low-density amorphous InGaZnO4 (4.75 g/cm³), Zn atom (bonded to 4 O; 2.36 Å from the defect) at interstitial H (charge -1; as H on metal; nearest metals Ga at 1.6 Å, Zn at 2.4 Å, Ga at 3.3 Å, Zn at 3.4 Å and Zn at 3.5 Å) by r2SCAN meta-GGA (remark: not checked against measurements; a learned potential made the glass; usually not the lowest form at this charge; without the cell's charged background, about 0.2 eV higher per unit of positive charge; with the core hole its sign may differ) -> initial-state chemical shift of the Zn 1s binding energy from its mean in the defect-free film 0.48 eV, Zn 1s binding energy shift without final-state effects, relative to the same atom in the absence of the defect -0.05 eV
amorphous In-Ga-Zn-O (In:Ga:Zn = 3:1:2), Zn atom (bonded to 3 O; to 4 O without the defect; 2.37 Å from the defect) at an O vacancy (charge 0; the missing O was bonded to 1 In, 1 Ga and 2 Zn; nearest metals Ga at 1.8 Å, Zn at 1.9 Å, Zn at 2.4 Å, In at 2.5 Å and In at 3.4 Å) by r2SCAN meta-GGA (remark: not checked against measurements; a learned potential made the glass; with the core hole its sign may differ) -> initial-state chemical shift of the Zn 1s binding energy from its mean in the defect-free film 1.15 eV, Zn 1s binding energy shift without final-state effects, relative to the same atom in the absence of the defect 0.66 eV
amorphous In-Zn-O with In:Zn = 1:1, Zn atom (bonded to 3 O and 1 H; to 4 O without the defect; 1.89 Å from the defect) at an O vacancy holding one H (charge +1; as H on metal; the missing O was bonded to 2 In and 1 Zn; nearest metals Zn at 1.9 Å, In at 1.9 Å, In at 2.1 Å, Zn at 3.4 Å and Zn at 3.5 Å) by r2SCAN meta-GGA (remark: not checked against measurements; a learned potential made the glass; without the cell's charged background, about 0.2 eV higher per unit of positive charge; with the core hole its sign may differ) -> initial-state chemical shift of the Zn 1s binding energy from its mean in the defect-free film 0.74 eV, Zn 1s binding energy shift without final-state effects, relative to the same atom in the absence of the defect 1.13 eV
amorphous In-Ga-Zn oxide (In:Ga:Zn = 1:1:2), Zn atom (bonded to 4 O; 3.79 Å from the defect) at an O vacancy (charge +2; the missing O was bonded to 1 In and 2 Ga; nearest metals In at 2.2 Å, Ga at 3.0 Å, Ga at 3.0 Å, Zn at 3.1 Å and Ga at 3.4 Å) by r2SCAN meta-GGA (remark: not checked against measurements; a learned potential made the glass; without the cell's charged background, about 0.2 eV higher per unit of positive charge; with the core hole its sign may differ) -> initial-state chemical shift of the Zn 1s binding energy from its mean in the defect-free film 0.20 eV, Zn 1s binding energy shift without final-state effects, relative to the same atom in the absence of the defect 0.18 eV
amorphous In-Ga-Zn-O (In:Ga:Zn = 1:1:4), Zn atom (bonded to 4 O; 3.47 Å from the defect) at an O vacancy (charge +2; the missing O was bonded to 1 In, 1 Ga and 1 Zn; nearest metals In at 2.2 Å, Zn at 2.3 Å, Ga at 2.8 Å, Zn at 3.1 Å and Zn at 3.4 Å) by r2SCAN meta-GGA (remark: not checked against measurements; a learned potential made the glass; without the cell's charged background, about 0.2 eV higher per unit of positive charge; with the core hole its sign may differ) -> initial-state chemical shift of the Zn 1s binding energy from its mean in the defect-free film 0.23 eV, Zn 1s binding energy shift without final-state effects, relative to the same atom in the absence of the defect 0.10 eV
amorphous In-Zn-O with In:Zn = 1:3, Zn atom (bonded to 4 O; 3.83 Å from the defect) at an O vacancy holding one H (charge -1; as H on metal; the missing O was bonded to 1 In and 3 Zn; nearest metals Zn at 1.5 Å, Zn at 1.8 Å, In at 2.0 Å, Zn at 2.5 Å and Zn at 3.1 Å) by r2SCAN meta-GGA (remark: not checked against measurements; a learned potential made the glass; it may ionize in a larger cell; metals trap two of the electrons, and in HSE06 such forms are almost never as stable as charge +1; without the cell's charged background, about 0.2 eV higher per unit of positive charge; with the core hole its sign may differ) -> initial-state chemical shift of the Zn 1s binding energy from its mean in the defect-free film 0.30 eV, Zn 1s binding energy shift without final-state effects, relative to the same atom in the absence of the defect -0.05 eV
amorphous In-Zn-O with In:Zn = 1:2, Zn atom (bonded to 4 O; 3.30 Å from the defect) at interstitial H (charge -1; as a hydroxyl; nearest metals Zn at 2.5 Å, Zn at 2.5 Å, In at 2.5 Å, Zn at 2.6 Å and Zn at 2.8 Å) by r2SCAN meta-GGA (remark: not checked against measurements; a learned potential made the glass; metals trap two of the electrons, and in HSE06 such forms are almost never as stable as charge +1; without the cell's charged background, about 0.2 eV higher per unit of positive charge; with the core hole its sign may differ) -> initial-state chemical shift of the Zn 1s binding energy from its mean in the defect-free film -0.10 eV, Zn 1s binding energy shift without final-state effects, relative to the same atom in the absence of the defect 0.07 eV